Computed values

layered hexagonal (held flat) AlN with Mg on 16.7% of the cation sites and Hf on 16.7% of the cation sites, stress-free, one quasi-random Al32Mg8Hf8N48 cell; r2SCAN+rVV10; mean Bader charge of Al: 2.51 e; mean Bader charge of Mg: 1.71 e; mean Bader charge of Hf: 2.34 e; mean Bader charge of N: -2.35 e
amorphous HfO2 with 6.7 OH per nm², reaction [C2H3O2]* + Hf(MeCp)2Me2 → Me* + [C2H3O2]Hf(MeCp)2Me* (Hf(MeCp)2Me2 = dimethylbis(methylcyclopentadienyl)hafnium) at a full inhibitor layer of acetic acid (bound by AcOH + OH* → C2H3O2* + H2O; 6.7 per nm²), 1.19 nm² cell; ωB97M-V//r2SCAN+rVV10 (remark: not checked against measurements; from a constrained structure, not a true saddle; one patch of a glass that a learned potential made); transition-state energy (relative to the separated reactants): 1.00 eV; activation barrier (from the adsorbed state): 1.99 eV
SF₄ adsorbate on the clean (111) surface of iridium, undissociated, 0.98 molecules/nm²; vdW-DF2 (remark: the same calculation in r2SCAN+rVV10 missed its lab check; at best metastable, as a reacted form is lower in r2SCAN+rVV10); adsorption energy (negative if bound): -0.14 eV
the aqueous cleavage of the Si-O bond of Si(OH)3-OSO2OH (a cluster model of SiO2 in sulfuric acid) by acid hydrolysis with H3O⁺, 3 further explicit waters, etchant at 1 mol/L, associative path; ωB97M-V/SMD//B3LYP-D4 (remark: this method missed its lab check; probably too high, as the hydronium must stay beside the bond); Gibbs energy of the reactant complex relative to the separated reactants (25 °C): 5.5 kJ/mol; Gibbs energy of the first transition state relative to the separated reactants (Si-O forms, 25 °C): 32.9 kJ/mol; Gibbs energy of the intermediate relative to the separated reactants (adduct, 25 °C): 32.6 kJ/mol; Gibbs energy of the second transition state relative to the separated reactants (Si-O breaks and H transfer, 25 °C): 32.7 kJ/mol; Gibbs energy of the product complex relative to the separated reactants (25 °C): 1.2 kJ/mol
gas-phase ion-pair dissociation e⁻ + TiCl₃Br → TiCl₃⁺ + Br⁻ + e⁻; r2SCAN-D4//ωB97X-D3(BJ) (remark: not checked against measurements); thermochemical threshold energy at 0 K: 8.86 eV
CH₂NC* dissociation to CH₂* + CN* on β-Mo₂N(001) (Mo/N termination); optB88-vdW//rev-vdW-DF2 (remark: the same calculation in rev-vdW-DF2 missed its lab check; the program warned about an electronic state); activation barrier from the adsorbed reactant: 1.13 eV
gaseous InCl(AsH3), name: (arsine)chloroindium; ωB97M-V without VV10//ωB97X-D3(BJ); dipole moment: 3.25 D
α-alumina (space group R-3c, #167), O vacancy, neutral defects, 1 × 10²⁰ cm⁻³, directionally averaged; r2SCAN + T-matrix and Boltzmann transport (remark: this method missed its lab check; a lower structure may have been missed; this charge state may not be the stable one); reduction of the lattice thermal conductivity at 300 K: 10 %; added thermal resistivity at 300 K: 2.9 m K/kW
gas-phase elimination of an atomic hydrogen anion from BHCl⁻ to leave BCl; ωB97M-V//ωB97X-D3(BJ) (remark: not checked against measurements); dissociation energy at 0 K: 2.57 eV
a free-standing (0001) film of 4 cation layers cut from wurtzite (P63mc) ZnO, 2×2 cell, with 2 × (OH⁻ added on the positive face and H⁺ added on the negative face) per 36 Å² cell; r2SCAN+rVV10 (remark: not checked against measurements; rough, as the bare film leaves this phase); energy change from the bare film (per pair of charges put on the faces, taking up H2O, negative if favorable): -1.796 eV
β-Si3N4(0001) with 6.0 NH2 and 6.0 NH per nm², after replacing 2.0 NH2 per nm² by F, 1.50 nm² cell; HSE06//r2SCAN+rVV10; shift of the vacuum level from the unmodified surface (against the potential deep in the slab): 0.58 eV
superlattice of alternating rutile TiO₂ and GeO₂ layers in the (100) orientation, 2 and 2 cation planes in turn, stress-free, space group Pmn21; r2SCAN+rVV10 (remark: not checked against measurements); share of O in the valence band edge: 0.99; share of Ti in the conduction band edge: 0.79; share of Ge in the conduction band edge: 0.11; share of O in the conduction band edge: 0.10